Calculated properties

[DD-r2SCAN] rutile GeO2 in P4_2/mnm, N_O defect, N↑ − N↓ equivalent to 1 μB at q = +4 and 0 μB at q = +3, higher-lying local minimum at q = +3 (remark: it has rearranged away from the named sites; the same atoms are lower as another defect; one charge is never the lowest (negative U); such values missed their lab check): emission FWHM at 0 K for electron capture in charge state +4 = 0.75 eV
[HISS] wurtzite AlN in P63mc, Si on Al's site next to a vacancy of N, net spin 1 μB at charge +3 and 0 μB at charge +2, in a metastable form at charge +3 (remark: one charge is never the lowest (negative U); the pair isn't bound at some charges; such values missed their lab check): emission FWHM at 0 K for electron capture in charge state +3 = 0.56 eV
[DD-r2SCAN] 2H-WSe2 in P63/mmc, Re on W's site, net spin 1 μB at charge 0 and 0 μB at charge -1 (remark: such values missed their lab check): PL band width W(0 K) for hole capture by the -1 state = 0.13 eV
[HSE06] wurtzite ZnO, C_O defect, μ_tot(q = +1) = 3 μB, μ_tot(q = 0) = 2 μB (remark: one charge is never the lowest (negative U); such values missed their lab check): PL band width W(0 K) for hole capture by the 0 state = 0.37 eV
[HSE06] hexagonal La2O3 in P-3m1, Cr_La defect, μ_tot(q = +1) = 2 μB, μ_tot(q = 0) = 3 μB (remark: the host also self-traps holes; such values missed their lab check): PL band width W(0 K) for hole capture by the 0 state = 0.58 eV
[HSE06] tetragonal HfSiO4 in I4_1/amd, Hf-site vanadium, μ_tot(q = 0) = 1 μB, μ_tot(q = -1) = 2 μB (remark: such values missed their lab check): PL band width W(0 K) for hole capture by the -1 state = 0.52 eV
[HSE06] corundum (Al2O3), Al_i defect, N↑ − N↓ equivalent to 1 μB at q = 0 and 0 μB at q = -1, higher-lying local minimum at q = -1 (remark: a lower electronic state was found; such values missed their lab check): PL band width W(0 K) for hole capture by the -1 state = 0.58 eV
[r²SCAN] diamond cubic Si in Fd-3m, S on Si's site next to Sb on Si's site, net spin 0 μB at charge +1 and 1 μB at charge 0 (remark: it has rearranged away from the named sites; depends on the cell's size; such values missed their lab check): PL band width W(0 K) for hole capture by the 0 state = 0.07 eV